{"formula": "RbC2N2I3", "sg": "Pmmn, orthorhombic", "case": "Se on the I site (1-fold site), 1/12 substitution", "xc": "HSE", "remark": "doubtful: it includes the strain energy of another functional's geometry", "substitution energy E_sub [eV]": 0.89}